Computed values

Si diffusion along the Σ17 (530)[001] symmetric tilt grain boundary in bcc Mo
functional: r²SCAN
remark: this method missed its lab check
Em of the Si–vacancy complex on Mo sites, ∥ [001]: 1.69 eV
Em of the Si–vacancy complex on Mo sites, ∥ [3-50]: 2.16 eV
silicon interstitial or interstitialcy migration barrier in the [001] direction: 1.86 eV
silicon interstitial or interstitialcy migration barrier in the [3-50] direction: 2.52 eV